Computed values

Crystal, Space group, Case, Method, Work function [eV]
tetragonal ZrNi₄As₂(211) surface, P4₂/mnm, "outermost layer Ni, subsurface NiAs", DFT (r2SCAN), 4.5
tetragonal ZrAu₂(101) surface, I4/mmm, "outermost layer a half-occupied layer of Au, subsurface Zr", DFT (r2SCAN), 4.3
tetragonal Cu₉Fe₉S₁₆(110) surface, P4̄2m, "outermost layer a half-occupied layer of Cu₂Fe₂S₄, subsurface Cu₂Fe₂S₄ and Cu₃Fe₃S₄", DFT (r2SCAN), 5.5
rhombohedral Fe₃CoSi₄(011̄2) surface, R3, "outermost layer Si, subsurface FeSi and Co", DFT (r2SCAN), 5.0
orthorhombic ScPtAl(100) surface, Pnma, "outermost layer Sc, subsurface Al", DFT (r2SCAN), 3.0
tetragonal Sr₃Fe₂O₇(101) surface, I4/mmm, "outermost layer a half-occupied layer of O, subsurface FeO, O and Sr", DFT (r2SCAN), 4.6
tetragonal LaCoSi₃(101) surface, I4mm, "outermost layer a half-occupied layer of La, subsurface Si", DFT (r2SCAN), 2.8
monoclinic La₃Ni₄Al₂(001) surface, C2/m, "outermost layer La, subsurface Ni", DFT (r2SCAN), 2.3